## orthorhombic ZrSi₂ (Cmcm), vacancy-mediated palladium diffusion, replacing Zr, paired with a vacancy on the Zr sublattice, axis lengths c < a < b, element-rich limits from the pure elements or spontaneous vacancy formation, ignoring other compounds
r²SCAN results
remark: this method missed its lab check; diffusion in real samples may be far faster
activation energy of diffusion with equilibrium vacancies, Zr-rich: 6.72 eV
activation energy of diffusion with equilibrium vacancies, Si-rich: 5.13 eV

## cubic OsAl (Pm3̄m), vacancy-mediated iridium diffusion, substitutional on the Os site, paired with an Os vacancy, chemical potentials limited by the elemental phases or spontaneous vacancy formation, competing compounds neglected
r²SCAN results
remark: this method missed its lab check; an upper bound; diffusion in real samples may be far faster
activation energy of diffusion with equilibrium vacancies, Os-rich: 4.34 eV
activation energy of diffusion with equilibrium vacancies, Al-rich: 3.45 eV

## AuAl2 (Fm-3m), Ni migration by the vacancy mechanism, on Al's site, paired with a vacancy of Al, rich limits set by the pure elements or spontaneous vacancies, ignoring other compounds
RPBE on r²SCAN geometries results
remark: the same calculation in r2SCAN missed its lab check; an upper bound; diffusion in real samples may be far faster
activation energy of diffusion with equilibrium vacancies, Au-rich: 1.41 eV
activation energy of diffusion with equilibrium vacancies, Al-rich: 2.03 eV

## tetragonal TiAlN₂ (I4₁/amd), vacancy-mediated iron diffusion, ordered compound, not a random alloy, X_N–V_N pair (X = migrating atom)
r²SCAN results
remark: this method missed its lab check; a lower path may be missing; diffusion in real samples may be far faster
Q with thermal equilibrium vacancies (relative to N₂): 6.45 eV

## cubic Mo₃Al (Pm3̄n), vacancy-mediated indium diffusion, substitutional on the Mo site, paired with a Mo vacancy, chemical potentials limited by the elemental phases or spontaneous vacancy formation, competing compounds neglected
RPBE on r²SCAN geometries results
remark: the same calculation in r2SCAN missed its lab check; an upper bound; diffusion in real samples may be far faster
activation energy of diffusion with equilibrium vacancies, Mo-rich: 5.34 eV
activation energy of diffusion with equilibrium vacancies, Al-rich: 5.03 eV

## tetragonal Nb₄N₃ (I4/mmm), vacancy-mediated platinum diffusion, substitutional on the Nb site, paired with a Nb vacancy, chemical potentials limited by the elemental phases or spontaneous vacancy formation, competing compounds neglected
PBEsol on r²SCAN geometries results
remark: the same calculation in r2SCAN missed its lab check; diffusion in real samples may be far faster
activation energy of diffusion with equilibrium vacancies, Nb-rich: 4.98 eV
activation energy of diffusion with equilibrium vacancies, N-rich: 2.94 eV

## trigonal Ni₂Al₃ (P3̄m1), vacancy-mediated iridium diffusion, substitutional on the Al site, paired with an Al vacancy, chemical potentials limited by the elemental phases or spontaneous vacancy formation, competing compounds neglected
PBEsol on r²SCAN geometries results
remark: the same calculation in r2SCAN missed its lab check; diffusion in real samples may be far faster
activation energy of diffusion with equilibrium vacancies, Ni-rich: 3.17 eV
activation energy of diffusion with equilibrium vacancies, Al-rich: 4.20 eV

## WSi2 (I4/mmm), Ga migration by the vacancy mechanism, on Si's site, paired with a vacancy of Si, rich limits set by the pure elements or spontaneous vacancies, ignoring other compounds
r²SCAN results
remark: this method missed its lab check; may not be converged with the cell's size; diffusion in real samples may be far faster
activation energy of diffusion with equilibrium vacancies, W-rich: 2.44 eV
activation energy of diffusion with equilibrium vacancies, Si-rich: 2.91 eV

## trigonal Ta₂N (P3̄1m), vacancy-mediated zinc diffusion, substitutional on the Ta site, paired with a Ta vacancy, chemical potentials limited by the elemental phases or spontaneous vacancy formation, competing compounds neglected
PBEsol on r²SCAN geometries results
remark: the same calculation in r2SCAN missed its lab check; diffusion in real samples may be far faster
activation energy of diffusion with equilibrium vacancies, Ta-rich: 6.18 eV
activation energy of diffusion with equilibrium vacancies, N-rich: 4.60 eV

## hexagonal HfB₂ (P6/mmm), vacancy-mediated vanadium diffusion, substitutional on the Hf site, paired with a Hf vacancy, chemical potentials limited by the elemental phases or spontaneous vacancy formation, competing compounds neglected
r²SCAN results
remark: this method missed its lab check; may not be converged with the cell's size; diffusion in real samples may be far faster
activation energy of diffusion with equilibrium vacancies, Hf-rich: 10.36 eV
activation energy of diffusion with equilibrium vacancies, B-rich: 7.15 eV

## tetragonal Ru₂Al₃ (I4/mmm), vacancy-mediated zinc diffusion, substitutional on the Ru site, paired with a Ru vacancy, chemical potentials limited by the elemental phases or spontaneous vacancy formation, competing compounds neglected
RPBE on r²SCAN geometries results
remark: the same calculation in r2SCAN missed its lab check; an upper bound; diffusion in real samples may be far faster
activation energy of diffusion with equilibrium vacancies, Ru-rich: 5.03 eV
activation energy of diffusion with equilibrium vacancies, Al-rich: 3.35 eV

## hexagonal Ru (P6₃/mmc), vacancy-mediated rhodium diffusion, replacing ruthenium, with a ruthenium-site vacancy as its partner
RPBE on r²SCAN geometries results
remark: the same calculation in r2SCAN missed its lab check on differences between solutes
E_a for diffusion, equilibrium c_v: 4.69 eV
E_a for diffusion at constant c_v: 2.04 eV

## orthorhombic TiSi₂ (Cmcm), vacancy-mediated molybdenum diffusion, substituting for Ti, with an Ti vacancy partner, cell setting a < c < b, rich conditions bounded by the elemental phases or by spontaneous vacancy formation, other compounds neglected
PBEsol on r²SCAN geometries results
remark: the same calculation in r2SCAN missed its lab check; diffusion in real samples may be far faster
activation energy of diffusion with equilibrium vacancies, Ti-rich: 7.98 eV
activation energy of diffusion with equilibrium vacancies, Si-rich: 5.96 eV

## cubic Mo₃Si (Pm3̄n), vacancy-mediated germanium diffusion, substitutional on the Mo site, paired with a Mo vacancy, chemical potentials limited by the elemental phases or spontaneous vacancy formation, competing compounds neglected
RPBE on r²SCAN geometries results
remark: the same calculation in r2SCAN missed its lab check; an upper bound; diffusion in real samples may be far faster
activation energy of diffusion with equilibrium vacancies, Mo-rich: 3.54 eV
activation energy of diffusion with equilibrium vacancies, Si-rich: 3.13 eV

## tetragonal TiAl₃ (I4/mmm), vacancy-mediated scandium diffusion, substitutional on the Al site, paired with an Al vacancy, chemical potentials limited by the elemental phases or spontaneous vacancy formation, competing compounds neglected
RPBE on r²SCAN geometries results
remark: the same calculation in r2SCAN missed its lab check; an upper bound; diffusion in real samples may be far faster
activation energy of diffusion with equilibrium vacancies, Ti-rich: 2.72 eV
activation energy of diffusion with equilibrium vacancies, Al-rich: 3.24 eV

## NiSi2 (Fm-3m), Ag migration by the vacancy mechanism, starting from Ag on Ni's site and a vacancy of Ni, whose lowest pair has Ag moved to Si's site, rich limits set by the pure elements or spontaneous vacancies, ignoring other compounds
RPBE on r²SCAN geometries results
remark: the same calculation in r2SCAN missed its lab check; an upper bound; diffusion in real samples may be far faster
activation energy of diffusion with equilibrium vacancies, Ni-rich: 4.47 eV
activation energy of diffusion with equilibrium vacancies, Si-rich: 3.53 eV